Simulation summary

Calculations on a Ga atom (bonded to 5 O; 2.61 Å from the defect) at interstitial H (charge +1; as a hydroxyl; nearest metals Zn at 2.4 Å, Ga at 2.6 Å, Ga at 2.6 Å, In at 3.1 Å and Zn at 3.2 Å) in amorphous InGaZnO4 of low density (5.53 g/cm³) with HSE06 on r2SCAN geometries (remark: such values missed their lab check; a learned potential made the glass) yield a quadrupole coupling C_Q of ⁷¹Ga of 17.7 MHz.